DFT results

| crystal | symmetry | case | functional | remark | result |
|---|---|---|---|---|---|
| low-cristobalite SiO2(101) with 4.9 single silanol groups per square nanometre | - | reaction Y-O-H* + Hf(NMe2)4 → Y-O-Hf(NMe2)3* + HNMe2 (next cycle's ligand exchange; following O-H* + YCp3 → O-Y(C5H5)2* + CpH and then O-Y(C5H5)2* + H2O → O-Y(C5H5)(OH)* + CpH and then O-Y(C5H5)(OH)* + H2O → O-Y(OH)2* + CpH; the grafted Y is bonded to three O and one OH of the surface), lateral cell area of 1.63 nm² | ωB97M-V//r²SCAN+rVV10 | not checked against measurements; a surface group had already gained or lost an atom, unlike in the equation; the reference surface relaxed to a lower form; the starting fragment isn't quite the equation's | precursor-state adsorption energy before reaction (negative = bound) -1.84 eV; reaction energy from separated reactants to adsorbed products, before desorption -2.53 eV |
| an extra Li atom in densified amorphous SiO2 | - | charge +1, mean over cells' lowest sites | DFT-r2SCAN | this method missed its lab check; the glass is a bond-switching model | NN distance around Li 1.93 angstrom |
| 4H-silicon carbide | P63mc | B_C–Cl_C complex, 4H host, defect with charge +2 and Cs point-group symmetry | RPBE at r²SCAN's lattice | - | average B–Si bond length over 3 bonds to the defect B 1.890 angstrom |
| wurtzite GaN | P63mc | vacancy of Ga next to interstitial F, charge -1, spin 1/2, about C1 symmetry | DD-PBE0 on HSE06 geometries | - | total net spin on fluorine atoms 0.02 electrons; total net spin on gallium atoms -0.01 electrons; total net spin on nitrogen atoms 0.99 electrons |
| gas-phase reaction BMe2(OSiH3) → BMe2 + OSiH3 | - | - | a collision-limit estimate on r²SCAN-D4//PBE0-D3(BJ) | not checked against measurements | log10 k_∞ (s⁻¹), upper bound, 200 °C -46.1; log10 k_∞ (s⁻¹), upper bound, 300 °C -34.7; log10 k_∞ (s⁻¹), upper bound, 400 °C -26.7 |
| wurtzite beryllium oxide | P63mc | B_Be, most favourable atomic arrangement for each defect charge | DFT-HSE06 | not checked against measurements | formation energy relative to the unstrained crystal at -1.5% hydrostatic volume strain, charge -1, Fermi energy at the valence band edge 116 meV; formation energy relative to the unstrained crystal at +1.5% hydrostatic volume strain, charge -1, Fermi energy at the valence band edge -117 meV; change in defect formation energy at -2% biaxial strain in the (001) plane for charge state -1, with the Fermi level at the VBM 240 meV; change in defect formation energy at +2% biaxial strain in the (001) plane for charge state -1, with the Fermi level at the VBM -405 meV; formation enthalpy change of the defect in charge state -1 with uniaxial loading along [100] to -1% strain, preferred orientation, Fermi energy at the valence-band edge -14 meV; formation enthalpy change of the defect in charge state -1 with uniaxial loading along [100] to +1% strain, preferred orientation, Fermi energy at the valence-band edge -110 meV |
| Al-terminated θ-CuAl2(001) with adsorbed cyclo[CH2CH2CH2CH2CH2CH2CHCH] | - | - | rev-vdW-DF2 | - | ΔE_ZPE,ads -0.01 eV; Bader net charge Q_ads -1.33 e; work function change upon adsorption at one adsorbate per 1.46 nm² -0.11 eV; maximum harmonic vibrational wavenumber of the adsorbate 2968 cm^-1 |
| polar orthorhombic Hf0.5Zr0.5O2 with Ce substituting for 6.25% of the cations | - | (001) thin film under -3% biaxial strain, one quasirandom Hf15Zr15Ce2O64 supercell | HSE06 on r²SCAN+rVV10 geometries | not checked against measurements | computed energy gap (counting any defect levels) 4.2 eV |